Calculated properties

According to MEAM (force field), MnFe3 (space group I4/mmm) has a shear modulus (VRH average) of 44.06 GPa, an aggregate Young's modulus Y (VRH) of 120.8 GPa, an elastic stiffness constant C11 of 185.5 GPa, an elastic stiffness constant C12 of 149.8 GPa, an elastic stiffness constant C13 of 136.9 GPa and an elastic stiffness constant C33 of 180.6 GPa.

At the SevenNet-l3i5 (machine-learned potential) level, CaLaS2 (space group P4/mmm, tetragonal) shows a shear modulus (VRH average) of 27.90 GPa, an aggregate Young's modulus Y (VRH) of 73.30 GPa, an elastic stiffness constant C11 of 100.3 GPa, an elastic stiffness constant C12 of 68.71 GPa, an elastic stiffness constant C13 of 27.68 GPa and an elastic stiffness constant C33 of 140.7 GPa.

According to PET-OMat-S (machine-learned potential), Ag2Al2SSe3 (space group C2, monoclinic) has a shear modulus (VRH average) of 17.96 GPa, an aggregate Young's modulus Y (VRH) of 48.50 GPa, a Poisson's ratio (Hill) of 0.350, a longitudinal sound velocity vl (polycrystalline) of 4.112 km s⁻¹, a transverse wave speed cT in a polycrystalline solid of 1.975 km s⁻¹ and an elastic-constant Debye temperature TD of 228.3 K.

At the PET-MAD-S 1.6 (machine-learned potential) level, Mg6Pd2Cu (space group P-3m1, trigonal) shows a shear modulus (VRH average) of 23.83 GPa, an aggregate Young's modulus Y (VRH) of 63.34 GPa, an elastic stiffness constant C11 of 116.3 GPa, an elastic stiffness constant C12 of 50.92 GPa, an elastic stiffness constant C13 of 24.98 GPa and an elastic stiffness constant C33 of 122.9 GPa.

According to r2SCAN, Al5As3Se3 (space group Pmm2, orthorhombic) has a shear modulus (VRH average) of 30.62 GPa, an aggregate Young's modulus Y (VRH) of 76.98 GPa, a Poisson's ratio (Hill) of 0.257, a longitudinal sound velocity vl (polycrystalline) of 5.003 km s⁻¹, a transverse wave speed cT in a polycrystalline solid of 2.860 km s⁻¹ and an elastic-constant Debye temperature TD of 327.7 K.

According to PBEsol, AgIn5Se8 (space group P-42m, tetragonal) has a shear modulus (VRH average) of 15.03 GPa, an aggregate Young's modulus Y (VRH) of 38.76 GPa, an elastic stiffness constant C11 of 45.59 GPa, an elastic stiffness constant C12 of 30.58 GPa, an elastic stiffness constant C13 of 22.24 GPa and an elastic stiffness constant C33 of 38.53 GPa.

At the SevenNet-l3i5 (machine-learned potential) level, RuNbO4 (space group I41md) shows a shear modulus (VRH average) of 74.36 GPa, an aggregate Young's modulus Y (VRH) of 201.0 GPa, an elastic stiffness constant C11 of 457.5 GPa, an elastic stiffness constant C12 of 69.29 GPa, an elastic stiffness constant C13 of 170.2 GPa and an elastic stiffness constant C33 of 302.4 GPa.

At the PET-OMAD-S+D3(BJ) (machine-learned potential) level, PbHgZnS3 (space group C2) shows a shear modulus (VRH average) of 21.76 GPa, an aggregate Young's modulus Y (VRH) of 57.07 GPa, a largest normal-mode wavenumber at the simulation cell's Brillouin-zone center of 310.1 cm^-1, a Poisson's ratio (Hill) of 0.311, a longitudinal sound velocity vl (polycrystalline) of 3.257 km s⁻¹ and a transverse wave speed cT in a polycrystalline solid of 1.704 km s⁻¹.

According to PET-OMat-S (machine-learned potential), Ga8S8TeSe3 (space group Pmm2) has a shear modulus (VRH average) of 18.84 GPa, an aggregate Young's modulus Y (VRH) of 45.42 GPa, a largest normal-mode wavenumber at the simulation cell's Brillouin-zone center of 363.6 cm^-1, an alloy formation enthalpy from the I41md parent compounds Ga2S2Te and Ga2S2Se of 0.941 meV atom⁻¹, a Poisson's ratio (Hill) of 0.205 and a longitudinal sound velocity vl (polycrystalline) of 3.687 km s⁻¹.

At the PET-OMat-S (machine-learned potential) level, ZnGa2S2Te2 (space group P1, triclinic) shows a shear modulus (VRH average) of 23.03 GPa, an aggregate Young's modulus Y (VRH) of 56.77 GPa, a Poisson's ratio (Hill) of 0.233, a longitudinal sound velocity vl (polycrystalline) of 3.758 km s⁻¹, a transverse wave speed cT in a polycrystalline solid of 2.218 km s⁻¹ and an elastic-constant Debye temperature TD of 245.2 K.

At the PET-OMAD-S (machine-learned potential) level, Bi3AsTe3 (space group P21/m) shows a shear modulus (VRH average) of 14.88 GPa, an aggregate Young's modulus Y (VRH) of 38.23 GPa, a Poisson's ratio (Hill) of 0.284, a longitudinal sound velocity vl (polycrystalline) of 2.489 km s⁻¹, a transverse wave speed cT in a polycrystalline solid of 1.366 km s⁻¹ and an elastic-constant Debye temperature TD of 142.4 K.

At the PET-OMat-S (machine-learned potential) level, BaIrAl2In2 (space group Pmc2_1, orthorhombic) shows a shear modulus (VRH average) of 28.91 GPa, an aggregate Young's modulus Y (VRH) of 73.62 GPa, a largest normal-mode wavenumber at the simulation cell's Brillouin-zone center of 289.3 cm^-1, an alloy formation enthalpy from the Pmma parent compounds BaIrIn4 and BaIrAl4 of 78.59 meV atom⁻¹, a Poisson's ratio (Hill) of 0.273 and a longitudinal sound velocity vl (polycrystalline) of 3.619 km s⁻¹.

According to r2SCAN, FrAgSnF6 (space group P312, trigonal) has a shear modulus (VRH average) of 4.68 GPa, an aggregate Young's modulus Y (VRH) of 13.10 GPa, an elastic stiffness constant C11 of 35.41 GPa, an elastic stiffness constant C12 of 29.71 GPa, an elastic stiffness constant C13 of 15.20 GPa and an elastic stiffness constant C33 of 22.13 GPa.

According to SevenNet-l3i5 (machine-learned potential), TaW5Mo6 (space group Immm, orthorhombic) has a shear modulus (VRH average) of 65.85 GPa, an aggregate Young's modulus Y (VRH) of 183.0 GPa, a Poisson's ratio (Hill) of 0.390, a longitudinal sound velocity vl (polycrystalline) of 5.038 km s⁻¹, a transverse wave speed cT in a polycrystalline solid of 2.142 km s⁻¹ and an elastic-constant Debye temperature TD of 285.1 K.

According to SevenNet-0 (machine-learned potential), Sc3Au2Cu (space group P4/mmm, tetragonal) has a shear modulus (VRH average) of 14.85 GPa, an aggregate Young's modulus Y (VRH) of 42.38 GPa, an elastic stiffness constant C11 of 110.7 GPa, an elastic stiffness constant C12 of 94.86 GPa, an elastic stiffness constant C13 of 89.99 GPa and an elastic stiffness constant C33 of 104.8 GPa.

According to PET-OMat-S (machine-learned potential), VCr2C2 (space group Cmc21) has a shear modulus (VRH average) of 139.5 GPa, an aggregate Young's modulus Y (VRH) of 358.9 GPa, a largest normal-mode wavenumber at the simulation cell's Brillouin-zone center of 729.7 cm^-1, an alloy formation enthalpy from the Cmcm parent compounds Cr3C2 and V3C2 of -10.82 meV atom⁻¹, a Poisson's ratio (Hill) of 0.286 and a longitudinal sound velocity vl (polycrystalline) of 8.503 km s⁻¹.

At the PBEsol level, PbAl2O4 (space group Ama2, orthorhombic) shows a shear modulus (VRH average) of 38.41 GPa, an aggregate Young's modulus Y (VRH) of 97.54 GPa, a Poisson's ratio (Hill) of 0.270, a longitudinal sound velocity vl (polycrystalline) of 4.734 km s⁻¹, a transverse wave speed cT in a polycrystalline solid of 2.658 km s⁻¹ and an elastic-constant Debye temperature TD of 363.8 K.

According to PBEsol, Cs2InBr5 (space group P4/mmm, tetragonal) has a shear modulus (VRH average) of 5.07 GPa, an aggregate Young's modulus Y (VRH) of 13.14 GPa, an elastic stiffness constant C11 of 20.00 GPa, an elastic stiffness constant C12 of 1.80 GPa, an elastic stiffness constant C13 of 5.02 GPa and an elastic stiffness constant C33 of 40.28 GPa.

According to SevenNet-l3i5 (machine-learned potential), ZrCoCu2 (space group Fmmm, orthorhombic) has a shear modulus (VRH average) of 28.88 GPa, an aggregate Young's modulus Y (VRH) of 81.40 GPa, an elastic stiffness constant C11 of 161.7 GPa, an elastic stiffness constant C12 of 155.2 GPa, an elastic stiffness constant C13 of 121.7 GPa and an elastic stiffness constant C33 of 229.7 GPa.

At the PBEsol level, Sr2NH (space group Fd-3m, cubic) shows a shear modulus (VRH average) of 34.23 GPa, an aggregate Young's modulus Y (VRH) of 82.70 GPa, an elastic stiffness constant C11 of 91.39 GPa, an elastic stiffness constant C12 of 25.11 GPa, an elastic stiffness constant C44 of 34.98 GPa and a Poisson's ratio (Hill) of 0.208.

At the PET-MAD-S 1.6 (machine-learned potential) level, CaAuZn2 (space group Cmcm) shows a shear modulus (VRH average) of 23.68 GPa, an aggregate Young's modulus Y (VRH) of 63.37 GPa, a Poisson's ratio (Hill) of 0.338, a longitudinal sound velocity vl (polycrystalline) of 3.516 km s⁻¹, a transverse wave speed cT in a polycrystalline solid of 1.738 km s⁻¹ and an elastic-constant Debye temperature TD of 215.9 K.

According to Stillinger-Weber (force field), Hg6SeSTe4 (space group Cm) has a shear modulus (VRH average) of 15.91 GPa, an aggregate Young's modulus Y (VRH) of 42.87 GPa, a largest normal-mode wavenumber at the simulation cell's Brillouin-zone center of 322.9 cm^-1, an alloy formation enthalpy from the Cm parent compounds Hg3SeTe2 and Hg3STe2 of 0.356 meV atom⁻¹, a Poisson's ratio (Hill) of 0.348 and a longitudinal sound velocity vl (polycrystalline) of 2.898 km s⁻¹.

At the SevenNet-0 (machine-learned potential) level, CuGeAsS (space group R3m) shows a shear modulus (VRH average) of 17.62 GPa, an aggregate Young's modulus Y (VRH) of 47.91 GPa, an elastic stiffness constant C11 of 84.61 GPa, an elastic stiffness constant C12 of 52.26 GPa, an elastic stiffness constant C13 of 35.10 GPa and an elastic stiffness constant C33 of 99.12 GPa.

According to PET-OMat-S (machine-learned potential), CuAg3Hf2P4 (space group Cm, monoclinic) has a shear modulus (VRH average) of 40.37 GPa, an aggregate Young's modulus Y (VRH) of 106.6 GPa, a largest normal-mode wavenumber at the simulation cell's Brillouin-zone center of 342.8 cm^-1, a Poisson's ratio (Hill) of 0.321, a longitudinal sound velocity vl (polycrystalline) of 4.372 km s⁻¹ and a transverse wave speed cT in a polycrystalline solid of 2.246 km s⁻¹.